Calculations on Sn substituting for Si in LaMo2Si2C (P4/mmm) (1 in 8) with OFR2 yield a density of states within about 0.4 eV of the Fermi level of 0.529 states/eV per atom. Calculations on the ZnHgCdS3 (100) surface (#4) (d_slab = 18.1 Å) with PBEsol yield a surface energy of 0.33 J/m2.